{"compound": "gas-phase reaction e + BiCl → Cl⁺ + Bi + 2e", "method": "B2GP-PLYP-D3(BJ)//ωB97X-D3(BJ)", "remark": "not checked against measurements", "thermochemical reaction threshold ΔE(0 K) [eV]": 15.94}
{"compound": "gas-phase EI fragmentation ReO2H + e⁻ → [ReO2]⁺ + H + 2e⁻", "method": "CCSD(T)//ωB97X-D3(BJ)", "remark": "not checked against measurements; a ground state's spin is unsure", "thermochemical reaction threshold ΔE(0 K) [eV]": 12.44}
{"compound": "electron-impact ion-pair formation from gas-phase SnClBr2 giving SnBr2⁺ and Cl⁻", "method": "CCSD(T)//ωB97X-D3(BJ)", "remark": "not checked against measurements", "thermochemical reaction threshold ΔE(0 K) [eV]": 7.88}
{"compound": "the gas-phase ion-pair formation e⁻ + SnMe3Et → SnMe2Et⁺ + CH3⁻ + e⁻", "method": "ωB97M-V//ωB97X-D3(BJ)", "remark": "not checked against measurements", "thermochemical reaction threshold ΔE(0 K) [eV]": 9.17}
{"compound": "gas-phase DEA channel RuCl(CO) + e⁻ → RuCl⁻ + CO", "method": "PBE0-D3(BJ)//ωB97X-D3(BJ)", "remark": "not checked against measurements; a ground state's spin is unsure", "thermochemical reaction threshold ΔE(0 K) [eV]": 0.69}
{"compound": "reaction Se(NH2)2(g) + e⁻ → Se(NH2)⁺(g) + NH2(g) + 2e⁻", "method": "B2GP-PLYP-D3(BJ)//ωB97X-D3(BJ)", "remark": "not checked against measurements", "thermochemical reaction threshold ΔE(0 K) [eV]": 10.80}
{"compound": "gas-phase DEA channel VO2(OH) + e⁻ → VO2⁻ + OH", "method": "r²SCAN-D4//ωB97X-D3(BJ)", "remark": "not checked against measurements", "thermochemical reaction threshold ΔE(0 K) [eV]": 2.75}
{"compound": "gas-phase reaction e + AsOCl → AsCl + O⁺ + 2e", "method": "ωB97M-V//ωB97X-D3(BJ)", "remark": "not checked against measurements", "thermochemical reaction threshold ΔE(0 K) [eV]": 18.91}
{"compound": "gas-phase EI fragmentation GaBr2 + e⁻ → [GaBr]⁺ + Br + 2e⁻", "method": "CCSD(T)//ωB97X-D3(BJ)", "remark": "not checked against measurements", "thermochemical reaction threshold ΔE(0 K) [eV]": 11.10}
{"compound": "gas-phase reaction e + Ta(O)H2 → TaH2 + O⁺ + 2e", "method": "B2GP-PLYP-D3(BJ)//ωB97X-D3(BJ)", "remark": "not checked against measurements; a ground state's spin is unsure", "thermochemical reaction threshold ΔE(0 K) [eV]": 22.37}
{"compound": "gas-phase dissociative ionization e⁻ + HfCpMe2 → HfCpMe + CH3⁺ + 2 e⁻", "method": "r²SCAN-D4//ωB97X-D3(BJ)", "remark": "not checked against measurements", "thermochemical reaction threshold ΔE(0 K) [eV]": 13.22}
{"compound": "gas-phase EI fragmentation FSO3H + e⁻ → [HOSFO]⁺ + O + 2e⁻", "system": "parent molecule: fluorosulfonic acid", "method": "ωB97M-V//ωB97X-D3(BJ)", "remark": "not checked against measurements", "thermochemical reaction threshold ΔE(0 K) [eV]": 15.50}